compound, case, functional, remark, result
amorphous 1:1:2 indium-gallium-zinc oxide, "In atom (bonded to 5 O; 2.49 Å from the defect) at interstitial H (charge +1; as a hydroxyl; nearest metals In at 2.5 Å, Zn at 2.5 Å, In at 2.7 Å, In at 2.7 Å and Zn at 2.7 Å)", HSE06 on r²SCAN geometries, "such values missed their lab check, which had only other elements; a learned potential made the glass", C_Q(¹¹⁵In) 217 MHz
amorphous InGaZnO4 with a low mass density of 5.24 g cm⁻³, "In atom (bonded to 4 O; to 5 O without the defect; 1.73 Å from the defect) at an O vacancy holding one H (charge -1; as H on metal; the missing O was bonded to 1 In and 2 Zn; nearest metals In at 1.7 Å, Zn at 1.8 Å, Zn at 1.9 Å, Zn at 2.5 Å and Zn at 3.2 Å)", HSE06 on r²SCAN geometries, "such values missed their lab check, which had only other elements; a learned potential made the glass; metals trap two of the electrons, and in HSE06 such forms are almost never as stable as charge +1", C_Q(¹¹⁵In) 361 MHz
amorphous 5:1:6 indium-gallium-zinc oxide, "In atom (neighbours O at 2.11, 2.13, 2.16, 2.19 and 2.21 Å; nearest metal Zn at 3.17 Å; 2.5 Å from the defect) at interstitial H (charge +1; as a hydroxyl; nearest metals Zn at 2.5 Å, In at 2.5 Å, Ga at 2.6 Å, Zn at 2.7 Å and Zn at 3.0 Å)", r²SCAN, "such values missed their lab check, which had only other elements; a learned potential made the glass; includes a lasting rearrangement of the glass", C_Q(¹¹⁵In) 284 MHz; quadrupole asymmetry parameter η 0.13
amorphous 3:2:1 indium-gallium-zinc oxide, "In atom (bonded to 5 O; 3.52 Å from the defect) at an O vacancy holding one H (charge +1; as H on metal; the missing O was bonded to 2 In and 2 Ga; nearest metals Ga at 2.1 Å, In at 2.2 Å, In at 2.2 Å, Ga at 2.4 Å and In at 3.5 Å)", LAK on r²SCAN geometries, "such values missed their lab check, which had only other elements; a learned potential made the glass", C_Q(¹¹⁵In) 282 MHz
a-InZnO (In:Zn = 1:5), "In atom (bonded to 5 O; 2.62 Å from the defect) at an O vacancy holding two H (charge +2; as one H on metal and a hydroxyl; the missing O was bonded to 1 In and 3 Zn; nearest metals Zn at 1.9 Å, Zn at 2.2 Å, In at 2.3 Å, Zn at 2.8 Å and Zn at 3.1 Å)", LAK on r²SCAN geometries, "such values missed their lab check, which had only other elements; a learned potential made the glass", C_Q(¹¹⁵In) 196 MHz
amorphous 3:1:2 indium-gallium-zinc oxide, "In atom (bonded to 6 O; 2.57 Å from the defect) at interstitial H (charge +1; as a hydroxyl; nearest metals Zn at 2.3 Å, Zn at 2.3 Å, Zn at 2.5 Å, In at 2.6 Å and In at 2.7 Å)", HSE06 on r²SCAN geometries, "such values missed their lab check, which had only other elements; a learned potential made the glass", C_Q(¹¹⁵In) -170 MHz
amorphous 3:1:1 indium-gallium-zinc oxide, "In atom (bonded to 6 O at 2.09 to 2.41 Å), melt-quench model no. 2, without defects", HSE06 on r²SCAN geometries, "such values missed their lab check, which had only other elements; a learned potential made the glass; the sign means little, as η is near 1", C_Q(¹¹⁵In) 191 MHz
amorphous 10:1:1 indium-gallium-zinc oxide, "In atom (bonded to 5 O and 1 H; to 5 O without the defect; 2.24 Å from the defect) at interstitial H (charge -1; as H on metal; nearest metals In at 1.9 Å, In at 2.2 Å, In at 2.5 Å, In at 3.4 Å and In at 3.6 Å)", LAK on r²SCAN geometries, "such values missed their lab check, which had only other elements; a learned potential made the glass; usually not the lowest form at this charge; includes a lasting rearrangement of the glass", C_Q(¹¹⁵In) 174 MHz
amorphous In2O3 (a-In2O3), "In atom (bonded to 5 O; 3.91 Å from the defect) at an O vacancy holding one H (charge +1; as H on metal; the missing O was bonded to 3 In; nearest metals In at 2.1 Å, In at 2.3 Å, In at 3.1 Å, In at 3.7 Å and In at 3.9 Å)", r²SCAN, "such values missed their lab check, which had only other elements; a learned potential made the glass; includes a lasting rearrangement of the glass", C_Q(¹¹⁵In) -222 MHz; quadrupole asymmetry parameter η 0.60
amorphous In-Ga-Zn oxide (In:Ga:Zn = 4:2:3), "In atom (bonded to 5 O at 2.06 to 2.61 Å), defect-free, quenched sample 2", r²SCAN with semicore states, "such values missed their lab check, which had only other elements; a learned potential made the glass; the sign means little, as η is near 1", C_Q(¹¹⁵In) -166 MHz
amorphous 2:1:2 indium-gallium-zinc oxide, "In atom (bonded to 6 O; 2.78 Å from the defect) at interstitial H (charge +1; as a hydroxyl; nearest metals In at 2.5 Å, In at 2.7 Å, In at 2.8 Å, Zn at 2.8 Å and In at 2.9 Å)", HSE06 on r²SCAN geometries, "such values missed their lab check, which had only other elements; a learned potential made the glass; includes a lasting rearrangement of the glass", C_Q(¹¹⁵In) 333 MHz
amorphous 1:2:1 indium-gallium-zinc oxide, "In atom (bonded to 6 O; 3.43 Å from the defect) at interstitial H (charge -1; as H on metal; nearest metals Zn at 1.7 Å, In at 2.0 Å, In at 2.6 Å, Zn at 3.0 Å and Ga at 3.1 Å)", LAK on r²SCAN geometries, "such values missed their lab check, which had only other elements; a learned potential made the glass; usually not the lowest form at this charge", C_Q(¹¹⁵In) -264 MHz
amorphous 4:1:1 indium-gallium-zinc oxide, "In atom (with a share of the trapped electrons; neighbours O at 2.18, 2.21, 2.27 and 2.55 Å; nearest metal In at 2.73 Å; 3.71 Å from the defect) at an O vacancy holding one H (charge -1; as H on metal; the missing O was bonded to 3 In and 1 Zn; nearest metals Zn at 1.6 Å, In at 2.1 Å, In at 2.2 Å, In at 3.6 Å and In at 3.7 Å)", r²SCAN, "such values missed their lab check, which had only other elements; a learned potential made the glass; it may ionize in a larger cell; metals trap two of the electrons, and in HSE06 such forms are almost never as stable as charge +1; includes a lasting rearrangement of the glass", C_Q(¹¹⁵In) -338 MHz; quadrupole asymmetry parameter η 0.84
amorphous 2:2:1 indium-gallium-zinc oxide, "In atom (bonded to 5 O; 2.73 Å from the defect) at interstitial H (charge +1; as a hydroxyl; nearest metals Ga at 2.3 Å, Ga at 2.5 Å, Zn at 2.6 Å, In at 2.7 Å and Zn at 3.2 Å)", LAK on r²SCAN geometries, "such values missed their lab check, which had only other elements; a learned potential made the glass", C_Q(¹¹⁵In) -265 MHz
amorphous In-Ga oxide (In:Ga = 1:1), "In atom (bonded to 6 O at 2.11 to 2.25 Å), defect-free, quenched sample 1", r²SCAN with semicore states, "such values missed their lab check, which had only other elements; a learned potential made the glass", C_Q(¹¹⁵In) -147 MHz
amorphous 2:1:1 indium-gallium-zinc oxide, "In atom (bonded to 5 O; 3.77 Å from the defect) at an O vacancy (charge 0; the missing O was bonded to 1 In, 1 Ga and 1 Zn; nearest metals Ga at 1.4 Å, In at 1.8 Å, Zn at 2.0 Å, In at 3.6 Å and In at 3.8 Å)", LAK on r²SCAN geometries, "such values missed their lab check, which had only other elements; a learned potential made the glass", C_Q(¹¹⁵In) -204 MHz
a-InGaO (In:Ga = 2:1), "In atom (bonded to 5 O; 3.72 Å from the defect) at interstitial H (charge +1; as a hydroxyl; nearest metals Ga at 2.5 Å, Ga at 2.6 Å, In at 2.7 Å, In at 2.8 Å and In at 2.9 Å)", LAK on r²SCAN geometries, "such values missed their lab check, which had only other elements; a learned potential made the glass; the sign means little, as η is near 1", C_Q(¹¹⁵In) -194 MHz
amorphous 1:1:4 indium-gallium-zinc oxide, "In atom (bonded to 6 O at 2.09 to 2.41 Å), melt-quench model no. 2, without defects", r²SCAN, "such values missed their lab check, which had only other elements; a learned potential made the glass", C_Q(¹¹⁵In) -114 MHz; quadrupole asymmetry parameter η 0.80
a-InGaO (In:Ga = 1:2), "In atom (bonded to 5 O; 3.31 Å from the defect) at an O vacancy (charge 0; the missing O was bonded to 1 In and 2 Ga; nearest metals Ga at 1.6 Å, Ga at 1.7 Å, In at 2.2 Å, In at 3.3 Å and Ga at 3.5 Å)", LAK on r²SCAN geometries, "such values missed their lab check, which had only other elements; a learned potential made the glass", C_Q(¹¹⁵In) -179 MHz
amorphous 1:3:2 indium-gallium-zinc oxide, "In atom (bonded to 5 O; 3.63 Å from the defect) at interstitial H (charge -1; as H on metal; nearest metals Zn at 1.6 Å, Ga at 1.8 Å, Zn at 2.8 Å, Zn at 2.9 Å and Ga at 2.9 Å)", LAK on r²SCAN geometries, "such values missed their lab check, which had only other elements; a learned potential made the glass; usually not the lowest form at this charge", C_Q(¹¹⁵In) -156 MHz
amorphous In-Ga oxide (In:Ga = 3:1), "In atom (neighbours O at 2.16, 2.19, 2.20, 2.21 and 2.25 Å; H at 1.81 Å; nearest metal In at 3.24 Å; 1.81 Å from the defect) at interstitial H (charge -1; as H on metal; nearest metals In at 1.8 Å, In at 2.1 Å, In at 3.1 Å, In at 3.5 Å and In at 3.7 Å)", HSE06 on r²SCAN geometries, "such values missed their lab check, which had only other elements; a learned potential made the glass; usually not the lowest form at this charge; the sign means little, as η is near 1", C_Q(¹¹⁵In) -216 MHz; quadrupole asymmetry parameter η 0.97
a-InZnO (In:Zn = 1:3), "In atom (bonded to 4 O; to 5 O without the defect; 2.09 Å from the defect) at an O vacancy holding one H (charge +1; as H on metal; the missing O was bonded to 3 In and 1 Zn; nearest metals Zn at 2.0 Å, In at 2.1 Å, In at 2.2 Å, In at 2.7 Å and Zn at 2.8 Å)", LAK on r²SCAN geometries, "such values missed their lab check, which had only other elements; a learned potential made the glass", C_Q(¹¹⁵In) -285 MHz
a-InZnO (In:Zn = 5:1), "In atom (neighbours O at 2.02, 2.08, 2.13, 2.14 and 2.28 Å; nearest metal Zn at 3.03 Å; 2.6 Å from the defect) at an O vacancy (charge +2; the missing O was bonded to 4 In; nearest metals In at 2.3 Å, In at 2.5 Å, In at 2.6 Å, In at 2.7 Å and Zn at 3.2 Å)", HSE06 on r²SCAN geometries, "such values missed their lab check, which had only other elements; a learned potential made the glass", C_Q(¹¹⁵In) -219 MHz; quadrupole asymmetry parameter η 0.64
amorphous 5:1:3 indium-gallium-zinc oxide, "In atom (bonded to 4 O; to 5 O without the defect; 2.88 Å from the defect) at interstitial H (charge -1; as a hydroxyl; nearest metals Zn at 2.4 Å, Zn at 2.5 Å, In at 2.5 Å, In at 2.9 Å and In at 3.3 Å)", LAK on r²SCAN geometries, "such values missed their lab check, which had only other elements; a learned potential made the glass; it may ionize in a larger cell; metals trap two of the electrons, and in HSE06 such forms are almost never as stable as charge +1; includes a lasting rearrangement of the glass", C_Q(¹¹⁵In) -151 MHz
a-InZnO (In:Zn = 2:1), "In atom (bonded to 4 O at 2.05 to 2.12 Å), melt-quench model no. 1, without defects", HSE06 on r²SCAN geometries, "such values missed their lab check, which had only other elements; a learned potential made the glass", C_Q(¹¹⁵In) 203 MHz
amorphous In-Ga-Zn oxide (In:Ga:Zn = 2:1:3), "In atom (bonded to 6 O; 3.39 Å from the defect) at interstitial H (charge -1; as H on metal; nearest metals Zn at 1.6 Å, Zn at 1.7 Å, In at 2.9 Å, In at 3.1 Å and Zn at 3.3 Å)", r²SCAN, "such values missed their lab check, which had only other elements; a learned potential made the glass; usually not the lowest form at this charge", C_Q(¹¹⁵In) 95 MHz; quadrupole asymmetry parameter η 0.17
a-InZnO (In:Zn = 1:2), "In atom (bonded to 6 O; 3.86 Å from the defect) at an O vacancy holding one H (charge -1; as H on metal; the missing O was bonded to 2 In and 2 Zn; nearest metals Zn at 1.9 Å, Zn at 2.0 Å, In at 2.2 Å, In at 2.4 Å and Zn at 3.3 Å)", HSE06 on r²SCAN geometries, "such values missed their lab check, which had only other elements; a learned potential made the glass; it may ionize in a larger cell; metals trap two of the electrons, and in HSE06 such forms are almost never as stable as charge +1; the sign means little, as η is near 1", C_Q(¹¹⁵In) -94 MHz